Within PBEsol, InBeAs (P63/mmc) (remark: doubtful) is found to have a lowest q = 0 optical phonon frequency ν$_{opt}$ (minus sign if imaginary) of 31.89 cm^-1.
β-Ge$_3$N$_4$ (P6$_3$/m, hexagonal) was studied in HSE06@PBE, where its calculated energy gap equals 3.86 eV.
AsBrMo (R3m, rhombohedral) (1 GPa) was studied in PBE+D3(BJ), where its calculated lowest direct bandgap equals 0.785 eV.
Within HSE06, Al2NP (R3m) (+1.6% uniaxial strain along [1-100], other dimensions held) is found to have a calculated lowest direct bandgap of 0.243 eV.
Within PBE0, ordered Rb0.5K0.5Cl (P4/mmm) (-2.4% uniaxial strain along [001]) is found to have a calculated energy gap of 6.85 eV.
Within PBE, CeO$_2$ (I4$_1$/amd, tetragonal) is found to have an E − E$_{fluorite}$ of 168.8 meV atom⁻¹.
Within PBE, Ca$_4$Ge$_6$Mn$_5$ (Cmc2$_1$, orthorhombic) is found to have an a of 4.270 angstrom, a lattice parameter b of 18.94 angstrom and a c-axis lattice parameter of 15.47 angstrom.
Within r2SCAN, Be$_2$Ge$_2$Li (P4/nmm, tetragonal) is found to have a ΔH$_f$ of -0.01 eV/atom.